First-principles data

## K2Hg2Cd4TeSe6 (space group P42nm)
HSE06 results
calculated band gap: 1.72 eV

## Al2SnSe (space group I-42d)
r2SCAN results
formation energy: -0.29 eV/atom

## RbZnBrCl2 (space group Pnma)
r2SCAN results
density: 3.29 g/cm³
energy above competing phases: 42 meV/atom
cohesive energy: 2.86 eV/atom

## Ca$_{5}$VO$_{6}$ (space group C2/m)
r2SCAN+U results
bulk modulus: 125 GPa

## YSeS (space group P2$_{1}$/c)
HSE06 results
calculated band gap: 1.57 eV

## PbSn$_{2}$O$_{5}$ (space group Pbam), wavelength: 355, thickness: 2000, diameter: 80, bias: 5, gap: HSE06, bands: semilocal
a photodiode's simulation (drift-diffusion, with HSE06's gap and AMSET on r2SCAN's bands) results
photodiode bandwidth: 1.68 GHz
quantum efficiency at 355 nm: 100 %
bandwidth-efficiency product: 1.68 GHz
saturation current density: 275.8 A/cm²

## LiPd2As (space group Fm-3m), (111) surface
PBEsol results
remark: perhaps lowered by a distortion
surface energy: 0.90 J/m2

## LaBi$_{3}$Ge$_{3}$Se$_{9}$S$_{3}$ (space group R3c)
r2SCAN results
density: 5.27 g/cm³
energy above competing phases: 163 meV/atom
cohesive energy: 3.35 eV/atom